Calculated properties

Task: estimate the PET-MAD-S 1.6+D3(BJ) (machine-learned potential) result for CsRbMg2I6 in P-6m2.
Answer: lowest zone-center optical phonon frequency (negative if imaginary) 24.05 1/cm

Task: estimate the PET-OMAD-S (machine-learned potential) result for CdHgZn2Te4 in R3m.
Answer: lowest zone-center optical phonon frequency (negative if imaginary) 21.23 1/cm

Task: estimate the PET-OMAD-S (machine-learned potential) result for an ultrathin sheet of SnSe (constrained to the GeSe lattice).
Answer: lowest zone-center optical phonon frequency (negative if imaginary) 34.82 1/cm

Task: estimate the MACE-MPA-0 (machine-learned potential) result for SnSi4C5 in P3m1.
Answer: lowest zone-center optical phonon frequency (negative if imaginary) 91.76 1/cm